amorphous SiO2 film surface with an areal OH density of 4.1/nm², reaction C5H13O2Si* + H* → C3H8 + C2H6O2Si* at a full inhibitor layer of trimethoxy(propyl)silane (bound by Si(nPr)(OMe)3 + H* → SiC5H13O2* + CH4O; 2.8 per nm²), 1.45 nm² cell
functional: transition-state theory on HSE06-D3(BJ)//r2SCAN+rVV10
remark: r2SCAN+rVV10 missed its lab check on layers' densities and losses; a higher saddle may lie on the way; one patch of a glass that a learned potential made; the loss may only thin the layer; the slab has a lower form
log10 of the net rate per site in s⁻¹, ignoring competing reactions (150 °C): -17.9
log10 of the net rate per site in s⁻¹, ignoring competing reactions (250 °C): -12.1
log10 of the net rate per site in s⁻¹, ignoring competing reactions (350 °C): -8.1
log10 of the net rate per site in s⁻¹, ignoring competing reactions (450 °C): -5.3